We ran r2SCAN+rVV10 on smithsonite (ZnCO3) (R-3c) and found that its total magnetic moment per atom is 0.00 Bohr magnetons per atom.
When RbSc2Ti3N6 (P3m1, No. 156) is calculated with r²SCAN, the elongation ratio of the Wulff shape is 1 and the nanoparticle formation energy (size 5 nm) is -1.623 eV atom⁻¹.
When CsW2ReTe3 (P21/m, No. 11) is calculated with r2SCAN+rVV10, the shear modulus of elasticity is 19 GPa and the elastic modulus is 47 GPa.
When KMoO3 (Cmcm, No. 63) is calculated with r²SCAN, the total magnetic moment per atom is 0.00 Bohr magnetons per atom.
When Ag16Hg7PdGe8S32 (P1, No. 1) is calculated with r2SCANh, the total magnetic moment per atom is 0.00 Bohr magnetons per atom.
When the (100) surface of MoZn4In8Sn3Sb16 (P-4m2) is calculated with r2SCAN+rVV10, the surface energy γ is 0.60 J/m².
We ran r²SCAN on the (21-30) surface plane of Zr5Si3C (P63/mcm, No. 193) and found that its E_vac − E_F is 4.39 eV.
When Sn11SiO24 (Cmmm, No. 65) is calculated with HSE06, the heat of formation is -1.73 eV atom⁻¹.